Calculations on a surface Si atom (bonded to 3 Co and 2 Si, and to F of the adsorbate; level with the adsorbate-free surface's top heavy atom; one of 2 alike) beside intact adsorbed TiF4 on bare CoSi2(111), ending in a Si-Co-Si trilayer (coverage 0.91 per nm²) with r2SCAN+rVV10 yield a d<sub>min</sub>(Si–Co) of 2.24 Å, a distance from Si to its farthest bonded Co neighbor of 2.27 Å, a min. Si-Si bond distance of 2.55 Å, a d<sub>max</sub>(Si–Si) of 2.57 Å and a Si–F bond length to the adsorbate of 1.75 Å.